When the reaction SiH3Cl → SiH3* + Cl* (opening one of the surface's Si-Si bonds) on Cl/Si(100)-(2×1) at one Cl per dimer atom (simulation cell cross-section 1.18 nm²) is calculated with HSE06-D3(BJ)//r2SCAN+rVV10 (remark: r2SCAN+rVV10 missed its lab check on barriers), the energy barrier with respect to the adsorbed state is 2.82 eV and the transition-state energy relative to the separated reactants is 2.56 eV.